Simulation summary

Formula  Symmetry  Case  Functional  Volume [Å³/atom]
BaLa2NiO5  P4/nmm  -  r2SCAN+U  15.2
Th3O4Te2  I4/mmm  -  r2SCAN+rVV10  20.3
Ba3Pt2ZrO9  P63/mmc  -  r2SCAN meta-GGA  14.3
WFeSi  Pnma  -  r2SCAN meta-GGA  12.9
KBiO(SO4)  P-1  -  r2SCAN meta-GGA  16.1
ordered Ga0.5Al0.5Te  Cmc21  -  r2SCAN+rVV10  31.2
Ir2SbAsS2  P21  -  r2SCAN+rVV10  17.4
Sr32Mg16AlP31  Cm  -  LAK  27.4
KNiCu5AlAs2  R3m  -  r2SCAN meta-GGA  15.9
Sc16Pt48B  Fm-3m  no spin  r2SCAN meta-GGA  15.7
Al2Si2Te7  C2  -  r2SCAN meta-GGA  33.7
Ge4SiS6  Cc  -  r2SCAN+D4  24.0
Ga4SbAsP2  I-4  -  r2SCAN+rVV10  22.5
ZnZrSn5O13  C2/m  -  HSE06 hybrid DFT  12.3
La3Zr4Ti2N9  C2/m  -  GGA-PBEsol  12.8
HgBe4Te5  I-4  -  r2SCAN meta-GGA  24.7
Ti3NbC2N2  R-3m  -  r2SCAN meta-GGA  10.1
TbCuTeS  P21/c  -  HSE06 hybrid DFT  21.7
Rb2MgAlGe2  Pccm  -  r2SCAN meta-GGA  29.2
yttrium(III) telluride  Ia-3  -  r2SCAN+rVV10  35.6
Rh2(TeO3)3  P63/m  -  r2SCAN meta-GGA  19.2
Ba4Lu6O13  Iba2  -  r2SCAN meta-GGA  16.6
EuAg23MgRh7F48  P1  -  r2SCAN meta-GGA  13.7
HfMoCo2Si2  Pmn21  -  r2SCAN+rVV10  13.1